At the HSE level, a beryllium atom occupying a carbon lattice site (BeC) in 3C-SiC (F-43m) shows a r_min(Be–C), charge state q = +4 of 1.82 Å, a Be displacement from the ideal lattice site, charge state +4 of 1.90 Å, a r_min(Be–C), charge state q = +3 of 1.82 Å, a Be displacement from the ideal lattice site, charge state +3 of 1.90 Å, a r_min(Be–C), charge state q = +2 of 1.82 Å and a Be displacement from the ideal lattice site, charge state +2 of 1.88 Å.